First-principles data

| crystal | space group | case | theory | remark | result | lab value |
|---|---|---|---|---|---|---|
| NbMoS4 | P2/m | - | rev-vdW-DF2 | - | energy of formation -0.97 eV per atom | - |
| cesium cyanide | Pmmn | - | DFT-HSE06 | - | computed smallest direct gap 6.800 eV | - |
| Mg$_{2}$SnS$_{4}$ (magnesium tin sulfide) | P-3m1 | - | DFT-r2SCAN | - | density 3.217 g/cm³; mean distance to the nearest neighbour 2.435 Å; lattice constant a 7.501 Å; lattice constant c 6.261 Å; mean distance from the Sn site to its 4 nearest neighbours 2.397 Å | Mg2SnS4 (orthorhombic, Pnma): density = 3.237 g/cm³ (single crystal, calculated from X-ray cell) |
| sulfur | P2$_{1}$/c | -3.6% [001] uniaxial strain, lateral dimensions fixed | HSE06+D3 | doubtful: the k-points may have missed a band edge, or a crossing of bands | computed band gap 3.51 eV | unstrained S (Fddd): band gap = 2.65 eV (298 K) |
| Ag$_{2}$C$_{2}$N$_{2}$TeSe | P3m1 | - | MACE-MPA-0 (machine-learned potential) | - | lowest optical phonon at the zone centre (negative if imaginary) 11.54 cm⁻¹ | - |
| Pb4H8N2S2 | C2/c | - | r²SCAN+rVV10 | - | density 5.980 g/cm³; mean distance to the nearest neighbour 1.556 Å; lattice constant a 13.24 Å; lattice constant b 5.804 Å; lattice constant c 13.44 Å; β of the conventional cell 92.30 ° | - |
| TiCo$_{2}$NiSi$_{5}$ (titanium cobalt nickel silicide) | P3m1 | - | DFT (LDA) | - | volume 12.8 Å³ per atom | - |
| Ti-Pt compound Ti$_{5}$Pt$_{3}$ | P4/mmm | - | MS-B86bl | - | computed band gap 0.00 eV | - |